Compound	Case	Functional	Remark	Result
cyclo[CCH$_2$CH$_2$CHCH(O)CH$_2$CH$_2$CH](ads) + O(ads) → cyclo[CCCH$_2$CH$_2$CH(O)CHCH$_2$CH$_2$](ads) + OH(ads) on Ir(211)	-	harmonic transition-state theory on RPBE//rev-vdW-DF2	-	log10 of the forward rate constant in s⁻¹ at 200 °C, per site at unit coverages -5.6; log10 of the forward rate constant in s⁻¹ at 300 °C, per site at unit coverages -2.4; log10 of the forward rate constant in s⁻¹ at 400 °C, per site at unit coverages -0.1; log10 of the reverse reaction rate per site in s⁻¹ at unit coverages and 300 °C -3.5
RuCl* → Ru* + Cl* on Ru(0001)	-	harmonic transition-state theory on optB88-vdW//rev-vdW-DF2	the same calculation in rev-vdW-DF2 missed its lab check on barriers	decadic logarithm of the forward rate coefficient in s⁻¹ at 200 °C 7.3; decadic logarithm of the forward rate coefficient in s⁻¹ at 300 °C 8.1; decadic logarithm of the forward rate coefficient in s⁻¹ at 400 °C 8.8; log10 of the reverse reaction rate per site in s⁻¹ at unit coverages and 300 °C 8.1
the reaction SiCl4* → SiCl3* + Cl* on Mo(110)	-	harmonic transition-state theory on RPBE//rev-vdW-DF2	the saddle is mainly another motion than the bond's breaking; further bonds break past the saddle; the reactant is unbound in this method, so this means little	decadic logarithm of the forward rate coefficient in s⁻¹ at 200 °C 11.5; decadic logarithm of the forward rate coefficient in s⁻¹ at 300 °C 11.7; decadic logarithm of the forward rate coefficient in s⁻¹ at 400 °C 11.8
the reaction CH3F* → CH3* + F* on Si-terminated C54-TiSi2(111)	-	harmonic transition-state theory on optB88-vdW//rev-vdW-DF2	the same calculation in rev-vdW-DF2 missed its lab check on barriers	decadic logarithm of the forward rate coefficient in s⁻¹ at 200 °C 4.3; decadic logarithm of the forward rate coefficient in s⁻¹ at 300 °C 5.7; decadic logarithm of the forward rate coefficient in s⁻¹ at 400 °C 6.7; log10 of the reverse reaction rate per site in s⁻¹ at unit coverages and 300 °C -8.3; log₁₀ of the surface reaction probability per collision from the gas phase at 300 °C -6.4
the reaction Al(CH3)3F* → Al(CH3)2F* + CH3* on Rh(111)	-	harmonic transition-state theory on optB88-vdW//rev-vdW-DF2	the same calculation in rev-vdW-DF2 missed its lab check on barriers; a bond is so stretched that an adsorbate may be little more than its pieces; a pose with a barely broken bond is lower; the path may not begin at the reactant's pose; DFT didn't follow the whole path	decadic logarithm of the forward rate coefficient in s⁻¹ at 200 °C 9.6; decadic logarithm of the forward rate coefficient in s⁻¹ at 300 °C 9.9; decadic logarithm of the forward rate coefficient in s⁻¹ at 400 °C 10.1
surface decomposition of AlHCl* to AlH* + Cl* on the Al termination of Al$_3$Ta(110)	-	harmonic transition-state theory on RPBE//rev-vdW-DF2	no saddle was found on the path	decadic logarithm of the forward rate coefficient in s⁻¹ at 200 °C 8.0; decadic logarithm of the forward rate coefficient in s⁻¹ at 300 °C 9.0; decadic logarithm of the forward rate coefficient in s⁻¹ at 400 °C 9.7
the reaction BHOC(CH3)(CHC(CH3)(O))* → BOC(CH3)(CHC(CH3)(O))* + H* on Co(0001)	-	harmonic transition-state theory on rev-vdW-DF2	this method missed its lab check on barriers	decadic logarithm of the forward rate coefficient in s⁻¹ at 200 °C 10.9; decadic logarithm of the forward rate coefficient in s⁻¹ at 300 °C 11.4; decadic logarithm of the forward rate coefficient in s⁻¹ at 400 °C 11.8; log10 of the reverse reaction rate per site in s⁻¹ at unit coverages and 300 °C 11.2
the reaction Al(CH3)Br* → AlBr* + CH3* on Al-terminated Al3Ti(110)	-	harmonic transition-state theory on r²SCAN+rVV10//rev-vdW-DF2	the same calculation in rev-vdW-DF2 missed its lab check on barriers	decadic logarithm of the forward rate coefficient in s⁻¹ at 200 °C 7.5; decadic logarithm of the forward rate coefficient in s⁻¹ at 300 °C 8.3; decadic logarithm of the forward rate coefficient in s⁻¹ at 400 °C 8.9; log10 of the reverse reaction rate per site in s⁻¹ at unit coverages and 300 °C 12.7
CH$_3$CH(CH$_2$)CH$_3$ transfer from adsorbed CpAl(CH$_3$CH(CH$_2$)CH$_3$)2 to the Al/Ir-terminated IrAl(110) surface to leave adsorbed CpAl(CH$_3$CH(CH$_2$)CH$_3$)	-	harmonic transition-state theory on optB88-vdW//rev-vdW-DF2	the same calculation in rev-vdW-DF2 missed its lab check on barriers	decadic logarithm of the forward rate coefficient in s⁻¹ at 200 °C 8.0; decadic logarithm of the forward rate coefficient in s⁻¹ at 300 °C 8.9; decadic logarithm of the forward rate coefficient in s⁻¹ at 400 °C 9.6; log10 of the reverse reaction rate per site in s⁻¹ at unit coverages and 300 °C 4.8; log₁₀ of the surface reaction probability per collision from the gas phase at 300 °C 0.0
SiF$_2$N(CH$_3$)$_2$* dissociation to SiFN(CH$_3$)$_2$* + F* on the NiSi(111) surface exposing both Ni and Si	-	harmonic transition-state theory on optB88-vdW//rev-vdW-DF2	the same calculation in rev-vdW-DF2 missed its lab check on barriers; no saddle, as the path falls straight to the products	decadic logarithm of the forward rate coefficient in s⁻¹ at 200 °C 5.5; decadic logarithm of the forward rate coefficient in s⁻¹ at 300 °C 7.0; decadic logarithm of the forward rate coefficient in s⁻¹ at 400 °C 8.0
CNH$_2$* dissociation to CNH* + H* on the CoAl(110) surface exposing both Al and Co	-	harmonic transition-state theory on RPBE//rev-vdW-DF2	-	decadic logarithm of the forward rate coefficient in s⁻¹ at 200 °C -1.6; decadic logarithm of the forward rate coefficient in s⁻¹ at 300 °C 0.9; decadic logarithm of the forward rate coefficient in s⁻¹ at 400 °C 2.7; log10 of the reverse reaction rate per site in s⁻¹ at unit coverages and 300 °C 0.5
surface reaction CuI* + Si* = Cu* + SiI* on the (111) facet of Cu	-	harmonic transition-state theory on rev-vdW-DF2	this method missed its lab check on barriers; only an estimate, as no saddle converged	log10 of the forward rate constant in s⁻¹ at 200 °C, per site at unit coverages 9.3; log10 of the forward rate constant in s⁻¹ at 300 °C, per site at unit coverages 10.0; log10 of the forward rate constant in s⁻¹ at 400 °C, per site at unit coverages 10.5; log10 of the reverse reaction rate per site in s⁻¹ at unit coverages and 300 °C 13.1
SiI$_2$N(CH$_3$)$_2$(a) → SiIN(CH$_3$)$_2$(a) + I(a) on the Si-terminated (112) face of the tetragonal polymorph of WSi$_2$	-	harmonic transition-state theory on r²SCAN+rVV10//rev-vdW-DF2	the same calculation in rev-vdW-DF2 missed its lab check on barriers	decadic logarithm of the forward rate coefficient in s⁻¹ at 200 °C 11.8; decadic logarithm of the forward rate coefficient in s⁻¹ at 300 °C 11.9; decadic logarithm of the forward rate coefficient in s⁻¹ at 400 °C 12.0; log10 of the reverse reaction rate per site in s⁻¹ at unit coverages and 300 °C 9.0
CH$_3$CH(CH$_3$)CH$_3$* dissociation to CH$_3$CH(CH$_2$)CH$_3$* + H* on the Al$_3$Sc(111) surface exposing both Al and Sc	-	harmonic transition-state theory on optB88-vdW//rev-vdW-DF2	the same calculation in rev-vdW-DF2 missed its lab check on barriers	decadic logarithm of the forward rate coefficient in s⁻¹ at 200 °C -0.8; decadic logarithm of the forward rate coefficient in s⁻¹ at 300 °C 1.4; decadic logarithm of the forward rate coefficient in s⁻¹ at 400 °C 3.0; log10 of the reverse reaction rate per site in s⁻¹ at unit coverages and 300 °C 3.4; log₁₀ of the surface reaction probability per collision from the gas phase at 300 °C -9.5
surface decomposition of SiHI$_3$* to SiI$_3$* + H* on the Si termination of TaSi$_2$(10$\bar{1}$2)	-	harmonic transition-state theory on rev-vdW-DF2	this method missed its lab check on barriers	decadic logarithm of the forward rate coefficient in s⁻¹ at 200 °C 11.3; decadic logarithm of the forward rate coefficient in s⁻¹ at 300 °C 11.6; decadic logarithm of the forward rate coefficient in s⁻¹ at 400 °C 11.8; log10 of the reverse reaction rate per site in s⁻¹ at unit coverages and 300 °C 0.9; log₁₀ of the surface reaction probability per collision from the gas phase at 300 °C -0.3
elementary step SiH$_2$F$_2$* → SiH$_2$F* + F* on the Si-terminated (011) surface of IrSi (axes b < a < c)	-	harmonic transition-state theory on r²SCAN+rVV10//rev-vdW-DF2	the same calculation in rev-vdW-DF2 missed its lab check on barriers; the path may rise further; only an estimate, as no saddle converged	decadic logarithm of the forward rate coefficient in s⁻¹ at 200 °C 7.9; decadic logarithm of the forward rate coefficient in s⁻¹ at 300 °C 8.6; decadic logarithm of the forward rate coefficient in s⁻¹ at 400 °C 9.0; log10 of the reverse reaction rate per site in s⁻¹ at unit coverages and 300 °C -6.4; log₁₀ of the surface reaction probability per collision from the gas phase at 300 °C -3.8
reaction Cu(dmap)2* → Cu(CH3N(CH3)CH2C(CH3)O)(dmap)* + H* on Al-terminated θ-CuAl2(001) precovered with 21.9 Cu per nm²	1.83 nm² cell, dmap: 1-dimethylamino-2-propoxide	harmonic transition-state theory on r²SCAN+rVV10//rev-vdW-DF2	the same calculation in rev-vdW-DF2 missed its lab check on clean surfaces' barriers; the surface itself rearranges; a bond is so stretched that an adsorbate may be little more than its pieces; the layer has a lower arrangement that the search missed; the barrier may be far too high, as the path may not begin at the reactant's lowest pose; the layer rearranges into a lower form than its reference; the layer is metastable; may be too fast, as any rise to the separated fragments isn't counted	decadic logarithm of the forward rate coefficient in s⁻¹ at 200 °C 0.7; decadic logarithm of the forward rate coefficient in s⁻¹ at 300 °C 3.0; decadic logarithm of the forward rate coefficient in s⁻¹ at 400 °C 4.6